DFT results

Formula & Case & Method & Remark & E$_{t}$ − E$_{v}$ (+1/0), a-InGaZn$_{4}$O$_{7}$ [eV] \\
\hline
an O vacancy near the interface of amorphous HfO2 on amorphous InGaZn4O7 & 6.7 Å into the amorphous InGaZn4O7 from interface 1 & HSE06 hybrid DFT & one site in one model; a metastable level; the glass itself may hold the carrier; this method missed its lab check & 1.77 \\